Simulation summary

| formula | case | theory | remark | result |
|---|---|---|---|---|
| gallium(III) arsenide | O(As)-Hᵢ pair, charge +1, spin 1/2, about Cs symmetry | DD-PBE0 on HSE06 geometries | this charge is never the stable one | spin population summed over all As atoms 0.27 electrons; spin population summed over all Ga atoms 0.46 electrons; spin population summed over all H atoms 0.22 electrons; spin population summed over all O atoms 0.06 electrons |
| rutile germanium oxide | As(Ge)-As(Ge) pair, charge +1, spin 1/2, about C2v symmetry | DD-PBE0 on HSE06 geometries | this charge is never the stable one | spin population summed over all As atoms 0.30 electrons; spin population summed over all Ge atoms 0.07 electrons; spin population summed over all O atoms 0.63 electrons |